First-principles data

Within derived from VASP (r²SCAN) and from the RPA on formation and cohesion (on r²SCAN's orbitals), AlRh3O6 (R3) is found to have a disagreement between the RPA's formation energy and the functional's of 0.05 eV per atom.
Within derived from our DFT code (r²SCAN) and from the RPA on formation and cohesion (on r²SCAN's orbitals), damiaoite (In2Pt) is found to have a disagreement between the RPA's formation energy and the functional's of 0.07 eV per atom.